Computed values

With r²SCAN, we obtain for orthorhombic Ba2GeS4 (No. 62) a density of 4.10 g/cm³, an energy above competing phases of 18 meV/atom and a cohesive energy of 4.52 eV/atom. As measured, it has a density of 4.15 g/cm³ (orthorhombic).
Calculations on orthorhombic SmCuO3 (No. 62) with r2SCAN+U yield a density of 7.33 g/cm³ and an energy above competing phases of 53 meV/atom.
Calculations on half-Heusler YPdBi (No. 216) with r²SCAN yield a density of 8.98 g/cm³, an energy above competing phases of -142 meV/atom and a cohesive energy of 4.55 eV/atom.
With r²SCAN, we obtain for tetragonal KBiTi2O6 (No. 107) a density of 5.61 g/cm³, an energy above competing phases of 26 meV/atom and a cohesive energy of 5.61 eV/atom. In the lab, K0.5Bi0.5TiO3 (alloy, tetragonal, P4mm) shows a density of 5.77 g/cm³ (ceramic, 298 K, X-ray density, powder XRD Rietveld).
With SCAN, we obtain for delafossite AgRhO2 (R-3m) a density of 7.95 g/cm³.
With r²SCAN, we obtain for monoclinic Sr2AlSiBO7 (No. 4) a density of 3.97 g/cm³, an energy above competing phases of 8 meV/atom and a cohesive energy of 6.35 eV/atom.
With r2SCAN+U, we obtain for monoclinic AlMoO3 (No. 11) a density of 4.76 g/cm³ and an energy above competing phases of 89 meV/atom.
Calculations on rhombohedral SrGe3Si4 (No. 166) with r²SCAN yield a density of 3.89 g/cm³, an energy above competing phases of 31 meV/atom, a cohesive energy of 4.20 eV/atom and a states at Fermi level of 0.03 per eV per atom.
Calculations on monoclinic Cu2MgO4 (No. 13) with r²SCAN yield a density of 4.70 g/cm³, an energy above competing phases of 82 meV/atom and a cohesive energy of 4.20 eV/atom.
Calculations on Sn2GeN4 (Fd-3m) with r²SCAN yield a density of 7.23 g/cm³, an energy above competing phases of 171 meV/atom and a cohesive energy of 4.11 eV/atom.
With r2SCAN+rVV10, we obtain for orthorhombic TlCuHfSe3 (No. 63) a density of 8.15 g/cm³, an energy above competing phases of -16 meV/atom and a cohesive energy of 4.54 eV/atom.
Calculations on Re7Ir (P-3m1) with r²SCAN yield a density of 21.28 g/cm³, an energy above competing phases of 5 meV/atom, a cohesive energy of 7.60 eV/atom and a states at Fermi level of 0.72 per eV per atom.
Calculations on monoclinic K2BeGeS4 (No. 5) with r²SCAN yield a density of 2.37 g/cm³, an energy above competing phases of 31 meV/atom and a cohesive energy of 3.76 eV/atom.
Calculations on orthorhombic MgAlNOF6 (No. 46) with r2SCAN+rVV10 yield a density of 2.65 g/cm³, an energy above competing phases of 11 meV/atom and a cohesive energy of 4.72 eV/atom.
With r2SCAN+rVV10, we obtain for trigonal Rb4Pd (No. 164) a density of 1.97 g/cm³, an energy above competing phases of 97 meV/atom and a cohesive energy of 1.46 eV/atom.
Calculations on corundum-type Mg4Ta2O9 with r²SCAN yield a density of 6.20 g/cm³, an energy above competing phases of -24 meV/atom and a cohesive energy of 6.32 eV/atom.
With r²SCAN, we obtain for hexagonal MoZn2 (No. 194) a density of 9.16 g/cm³, an energy above competing phases of 37 meV/atom, a cohesive energy of 2.88 eV/atom and a states at Fermi level of 0.44 per eV per atom.
Calculations on hexagonal Sr2PrY2As4Br (No. 194) with r2SCAN+rVV10 yield a density of 5.17 g/cm³ and an energy above competing phases of 32 meV/atom.
With r2SCAN+rVV10, we obtain for Hg2W3MoSe6S2 (R-3m) a density of 8.88 g/cm³, an energy above competing phases of 17 meV/atom and a cohesive energy of 4.52 eV/atom.
With rev-vdW-DF2, we obtain for BaS2 (Cmce) a density of 3.78 g/cm³ and an energy above competing phases of 66 meV/atom. Experimentally, BaS2 (YbS2 type, C2/c) has a density of 3.84 g/cm³ (single crystal, X-ray density, X-ray diffraction).
With r2SCAN+rVV10, we obtain for cuprite-type Ag2O a density of 7.28 g/cm³, an energy above competing phases of 29 meV/atom and a cohesive energy of 3.19 eV/atom. Measurements on it find a density of 7.22 g/cm³ (cubic, 298 K) and a cohesive energy of 849.32 kJ/mol (298 K).
With r²SCAN, we obtain for tetragonal La2O2Se (No. 139) a density of 6.24 g/cm³, an energy above competing phases of -113 meV/atom and a cohesive energy of 6.61 eV/atom.
With r2SCAN+rVV10, we obtain for cubic Sr2AlVO6 (No. 225) a density of 5.35 g/cm³, an energy above competing phases of 47 meV/atom and a cohesive energy of 6.15 eV/atom.
With r²SCAN, we obtain for CsFe2As2 (I4/mmm) a density of 5.40 g/cm³, an energy above competing phases of -83 meV/atom and a cohesive energy of 3.56 eV/atom.
Calculations on orthorhombic SiS2 (No. 43) with r²SCAN yield a density of 1.99 g/cm³, an energy above competing phases of 15 meV/atom and a cohesive energy of 4.27 eV/atom. In the lab, SiS2 (Ibam) shows a cohesive energy of 4.21 eV per atom (heats of formation). In the lab, SiS2 (orthorhombic, Ibam) shows a density of 2.02 g/cm³.
With r²SCAN, we obtain for tetragonal Sc5N4F (No. 87) a density of 4.31 g/cm³, an energy above competing phases of 34 meV/atom, a cohesive energy of 6.31 eV/atom and a states at Fermi level of 0.25 per eV per atom.
Calculations on tetragonal BiSn2O6 (No. 136) with r2SCAN+rVV10 yield a density of 7.66 g/cm³, an energy above competing phases of 82 meV/atom, a cohesive energy of 4.53 eV/atom and a states at Fermi level of 0.23 per eV per atom.
Calculations on BaN4 (I4/mmm) with GGA-PBEsol yield a density of 3.65 g/cm³, an energy above competing phases of 72 meV/atom and a states at Fermi level of 0.65 per eV per atom.
Calculations on Ni4Be8Si (I4/m) with r²SCAN yield a density of 4.89 g/cm³, an energy above competing phases of 11 meV/atom, a cohesive energy of 4.47 eV/atom and a states at Fermi level of 0.21 per eV per atom.
With r²SCAN, we obtain for cubic Ag9Zn2Si2 (No. 217) a density of 8.99 g/cm³, an energy above competing phases of 110 meV/atom, a cohesive energy of 2.84 eV/atom and a states at Fermi level of 0.33 per eV per atom.
Calculations on cubic Na12MgZn12In4Ge16 (No. 217) with r²SCAN yield a density of 4.66 g/cm³, an energy above competing phases of 202 meV/atom, a cohesive energy of 2.28 eV/atom and a states at Fermi level of 0.33 per eV per atom.
Calculations on SrLa2O2(O2)2 (C2/m) with r²SCAN yield a density of 5.79 g/cm³, an energy above competing phases of 49 meV/atom and a cohesive energy of 5.71 eV/atom.